Relaxed structures from a DFT study of the aqueous cleavage of the Zn-O bond of Zn(OH)(H2O)2-OSn(OH)3 (a cluster model of an oxide of In, Ga, Zn or Sn, such as IGZO or ITO) by OH⁻; 3 further explicit waters, hydrolysis

They can include metastable forms and fragments. Learned potentials proposed many of the starting structures.

The products' complex (15 H, 11 O, 1 Sn and 1 Zn atoms, charge -1, singlet), relaxed in B3LYP-D4 in a continuum of water:
28
pbc="F F F"
O -0.541 -0.128 1.705
Sn 1.16 0.969 1.156
O 2.753 2.12 0.481
O -0.107 2.12 -0.062
O 1.405 -0.319 -0.52
Zn -2.116 -0.601 -1.619
O 0.759 -2.918 -0.456
O -3.392 -1.235 -2.87
O -2.37 1.247 -0.801
O 2.382 -0.261 2.3
O 0.825 2.194 2.795
O -1.633 -1.699 0.004
O -0.277 -0.318 -2.454
H -0.331 -0.659 2.488
H 3.551 1.871 0.97
H -0.223 2.995 0.337
H 1.106 -3.346 0.341
H -4.229 -1.443 -2.431
H 2.291 -0.171 -0.886
H -2.973 1.256 -0.041
H -1.462 1.615 -0.459
H 2.663 -1.021 1.767
H 1.106 -1.983 -0.426
H 1.535 2.851 2.853
H -1.227 -1.066 0.705
H -0.878 -2.308 -0.199
H -0.202 0.499 -2.97
H 0.425 -0.259 -1.708

The reactants' complex (15 H, 11 O, 1 Sn and 1 Zn atoms, charge -1, singlet), relaxed in B3LYP-D4 in a continuum of water:
28
pbc="F F F"
O 0.245 1.444 1.223
Sn -0.641 -0.404 1.647
O 1.282 -1.134 2.041
O -0.984 0.13 3.613
O -0.327 -0.964 -0.397
Zn 1.128 -0.322 -1.631
O -1.528 -2.245 1.98
O -2.438 0.476 1.067
O 2.56 -1.209 -0.228
O 1.877 -1.068 -3.243
O -0.4 0.767 -2.838
O -2.339 1.742 -1.255
O 1.667 1.551 -0.889
H 0.678 1.794 2.016
H 2.129 -1.193 0.688
H -0.261 -0.195 4.17
H -1.443 -2.791 1.183
H -3.149 -0.183 1.078
H 1.222 -2.029 2.411
H -1.174 -0.894 -0.862
H 3.372 -0.686 -0.149
H 2.575 -1.697 -3.015
H -0.839 0.193 -3.483
H -2.381 1.263 -0.372
H -2.16 2.668 -1.032
H -1.128 1.128 -2.259
H 1.125 1.591 -0.017
H 1.33 2.268 -1.447
